{"compound": "Zr3NbMg2C2", "space_group": "P3m1", "method": "N12", "formation energy [eV per atom]": -0.44}
{"compound": "In12Cr", "space_group": "Im-3, no. 204", "method": "LDA", "remark": "not the ground state", "net magnetic moment [μB per atom]": 0.27}
{"compound": "VRuLaSi2", "space_group": "I-4m2, no. 119", "method": "TPSS", "calculated band gap [eV]": 0.00}
{"compound": "Pb4N2HBr", "space_group": "R-3m", "method": "PBEsol", "volume [Å³ per atom]": 19.9}
{"compound": "CS2 (carbon disulfide)", "space_group": "Pnma, no. 62", "system": "under 1.5 GPa", "method": "PBEsol+D3(BJ)", "calculated smallest direct gap [eV]": 2.594}
{"compound": "Zn2CuBa", "space_group": "Cmcm, no. 63", "system": "+1.5% uniaxial deformation along [100]", "method": "PBEsol", "volume [Å³ per atom]": 22.0}
{"compound": "Ge2Bi2Te5", "system": "freestanding sheet", "method": "LDA", "mean electron effective mass [electron masses]": 0.09}
{"compound": "C2H12Al2N2", "space_group": "P2_1/c, no. 14", "method": "r2SCAN+D3(BJ)", "density [g/cm³]": 1.157, "mean distance to the nearest neighbour [Å]": 1.242, "lattice constant a [Å]": 4.859, "lattice constant b [Å]": 7.008, "mean distance from the Al site to its 2 nearest neighbours [Å]": 1.611}
{"compound": "GaIn2Mg3Sr3", "space_group": "P-62m, no. 189", "system": "lattice parameters set to Ca3Mg3In2Ga values", "method": "PBEsol", "calculated band gap [eV]": 0.00}
{"compound": "IrGa6TeSe", "space_group": "P-62m, no. 189", "method": "r2SCAN", "density [g/cm³]": 7.490, "mean distance to the nearest neighbour [Å]": 2.641, "lattice constant a [Å]": 6.996, "lattice constant c [Å]": 8.547}
{"compound": "CdI2-type silicon disulfide", "space_group": "P-3m1, no. 164", "system": "+4.5% [0001]/[11-20] shear strain", "method": "vdW-DF2", "energy relative to the unstrained cell [meV/atom]": 0.934, "shear stress [GPa]": 0.327}
{"compound": "Co2RbSe2", "space_group": "I4/mmm, no. 139", "system": "lattice parameters set to CsCo2Se2 values", "method": "r2SCAN", "net magnetic moment [μB per atom]": 1.00}